First-principles data

Q: What does RPBE//r²SCAN+rVV10 give for the reaction O-Mo(NtBu)2(NMe2)* + H2O → O-Mo(NtBu)(NHtBu)(NMe2)(OH)* (addition across a double bond; following O-H* + Mo(NtBu)2(NMe2)2 → O-Mo(NtBu)2(NMe2)* + HNMe2; the grafted Mo is bonded to one O of the surface) on silanol-terminated SiO<sub>2</sub>(101) in the α-cristobalite structure, α<sub>OH</sub> = 4.9 OH/nm² (single silanols only) (1.63 nm² surface cell) (remark: not checked against measurements)?
A: The E<sub>a</sub> (relative to the adsorbed state) is 0.82 eV and the transition-state energy relative to the separated reactants is 0.58 eV.

Q: What does HSE06-D3(BJ)//r²SCAN+rVV10 give for the reaction H2S(g) → SH* + H* (dissociative adsorption; SH goes to the Ge adatom and H to the Ge rest atom) at an adatom and the nearest rest atom (bare Ge and bare Ge) on clean Ge(111)-(2×2) with adatoms (1.66 nm² surface cell) (remark: r2SCAN+rVV10 missed its lab check on barriers)?
A: The E<sub>a</sub> (relative to the adsorbed state) is 0.27 eV, the transition-state energy relative to the separated reactants is -0.12 eV, the reverse activation energy is 1.12 eV and the overall activation energy, largest rise from any state to a later one is 0.27 eV.

Task: estimate the RPBE//r²SCAN+rVV10 result for the reaction SiH2* → SiH* + H* (decomposition of an adsorbed fragment; the group's H moves to a surface Si atom that is bonded to its site) bridging neighbouring atoms of two dimers in one row (Si and Si) on otherwise bare Si(001)-(2×1) strained +3.0% in plane (2.51 nm² surface cell) (remark: r2SCAN+rVV10 missed its lab check on barriers; a bare dimer is flat rather than buckled in some state; a state with two lone dangling bonds may have a lower, spin-polarized form; on this stretched face a flat dimer may be lower; the reference surface isn't in its lowest form).
Answer: forward activation energy, maximum minimum-to-transition-state rise 0.80 eV

Task: estimate the rev-vdW-DF2//r²SCAN+rVV10 result for the reaction N-H* + SnCl4 → N-SnCl3* + HCl (first ligand exchange) on β-Si3N4(0001) with 6.0 NH2 and 6.0 NH per nm² (1.50 nm² cell) (remark: r2SCAN+rVV10 missed its lab check on barriers).
Answer: forward barrier from the adsorbed state 1.20 eV, transition-state energy relative to the separated reactants 0.16 eV, activation barrier for the reverse reaction, starting from the adsorbed products 0.04 eV and overall barrier for reaction and desorption, taken as the largest uphill energy difference from any earlier to any later state 1.21 eV